Computed values

According to HSE06, Co3RhTe4Br4 [R3m] has a calculated band gap of 1.5 eV.